- RaB$_{2}$S$_{4}$ in P4/n: r2SCAN+rVV10 atomic volume 21.4 Å^3/atom